Formula	Theory	Remark	Energy of the substitutional Sc above the most stable state of Sc there [eV]	Energy of the pair of substitutional Sc and a vacancy on Ru sites above the most stable state of Sc there [eV]
Sc diffusion in bulk hcp Ru	PBEsol	the same calculation in r2SCAN missed its lab check	0.00	2.67